{"formula": "ordered Ba₀.₅Sr₀.₅HfO₃", "sg": "P4/mmm, No. 123", "case": "+2% uniaxial strain along [110]", "xc": "DFT-r2SCAN", "volume [Å³/atom]": 14.3}
{"formula": "MgCdZn2S4", "sg": "P3m1", "xc": "DFT-PBEsol", "formation energy [eV/atom]": -0.91}